1. monoclinic Na2ZnGeO4 (space group #7), electrons in the conduction band: r2SCAN + SOC Seebeck coefficient at 600 K (doping 1e+18 per cm³) -460 μV/K, Seebeck coefficient at 600 K (doping 1e+19 per cm³) -266 μV/K, Seebeck coefficient at 600 K (doping 1e+20 per cm³) -101 μV/K